Calculated properties

With HSE06 hybrid DFT, we obtain for wolframite-type TaScO4 a calculated maximum gap around the Fermi energy of 5.793 eV and a calculated energy gap between occupied and unoccupied states of 5.793 eV.
Calculations on HgMgTe2 in I-42d with HSE06 hybrid DFT yield a calculated maximum gap around the Fermi energy of 1.592 eV and a calculated energy gap between occupied and unoccupied states of 1.592 eV.
Calculations on a neutral missing Ta atom (V_{Ta}) in anatase-type TaNO (simulation box of 30 atoms) with GW (G0W0@r2SCAN) yield a calculated maximum gap around the Fermi energy of 1.553 eV and a calculated energy gap between occupied and unoccupied states of 1.553 eV. Measurements on undoped TaNO (P21/c) find a band gap of 2.4 eV (powder, metal-loaded photocatalyst).
With HSE06 hybrid DFT, we obtain for SnZnKCs in P21/m (remark: doubtful: the cell may not be fully relaxed) a calculated maximum gap around the Fermi energy of 0.556 eV and a calculated energy gap between occupied and unoccupied states of 0.556 eV.
With HSE06 hybrid DFT, we obtain for Ti3GeO8 in P2 a calculated maximum gap around the Fermi energy of 3.769 eV and a calculated energy gap between occupied and unoccupied states of 3.769 eV.
With DSH, we obtain for Hf2S3Se in P3m1 a calculated maximum gap around the Fermi energy of 1.415 eV and a calculated energy gap between occupied and unoccupied states of 1.415 eV.
With HSE06 hybrid DFT, we obtain for Se incorporated on the O sublattice (Se_{O}) in VAlO4 in F-43m (1/16 substitution) a calculated maximum gap around the Fermi energy of 3.370 eV and a calculated energy gap between occupied and unoccupied states of 3.370 eV.
Calculations on a neutral missing Ca atom (V_{Ca}) (site 1 of 3) in MnCa5Se6 in C2/m (simulation box of 36 atoms) with DSH yield a calculated maximum gap around the Fermi energy of 2.484 eV, a net spin magnetic moment per cell of 13 μB and a largest single-site spin moment (m_max) of 4.749 μB.
Calculations on a neutral native In interstitial (In_{i}) in AlIn7Sb8 in Amm2 (simulation box of 32 atoms) with HSE06 hybrid DFT yield a calculated maximum gap around the Fermi energy of 0.467 eV and a calculated energy gap between occupied and unoccupied states of 0.000 eV.
Calculations on K substituting for Cs (18-fold site) in Cs6Fe2O5 in Cm (1 in 12) with HISS yield a calculated maximum gap around the Fermi energy of 3.338 eV, a calculated energy gap between occupied and unoccupied states of 3.338 eV, a net spin magnetic moment per cell of 0.000 μB and a largest single-site spin moment (m_max) of 3.401 μB.
With HSE06 hybrid DFT, we obtain for a neutral missing Pd atom (V_{Pd}) in PdSrTe in P63/mmc (simulation box of 24 atoms) a calculated maximum gap around the Fermi energy of 0.753 eV and a calculated energy gap between occupied and unoccupied states of 0.753 eV.
Calculations on Ta incorporated on the Y sublattice (Ta_{Y}) (site 2 of 3) in monoclinic Y2O3 in C2/m (1/18 substitution) with HISS yield a calculated maximum gap around the Fermi energy of 4.710 eV, a calculated energy gap between occupied and unoccupied states of 1.321 eV, a net spin magnetic moment per cell of 2 μB and a largest single-site spin moment (m_max) of 0.797 μB. Experiment gives undoped Y2O3 (Ia-3) a band gap of 5.6 eV (approximate value).
Calculations on Mn substituting for Fe in LiFeSi2O6 in C2/c (1 in 4) with PBE0-1/3 (remark: not the ground state) yield a calculated maximum gap around the Fermi energy of 5.223 eV, a calculated energy gap between occupied and unoccupied states of 5.223 eV, a net spin magnetic moment per cell of 19 μB and a largest single-site spin moment (m_max) of 4.224 μB.
Calculations on ZnN6 in C2 with optPBE-vdW yield a calculated maximum gap around the Fermi energy of 3.846 eV and a calculated energy gap between occupied and unoccupied states of 3.846 eV.
Calculations on a neutral missing Pb atom (V_{Pb}) (site 1 of 4) in Pb3SSe2 in P-1 (simulation box of 24 atoms) with DFT (PBEsol) yield a calculated maximum gap around the Fermi energy of 0.381 eV and a calculated energy gap between occupied and unoccupied states of 0.000 eV.
Calculations on Co incorporated on the Fe sublattice (Co_{Fe}) in FeAsO4 in P-1 (1/10 substitution) with r2SCAN meta-GGA yield a calculated maximum gap around the Fermi energy of 1.169 eV and a calculated energy gap between occupied and unoccupied states of 1.169 eV.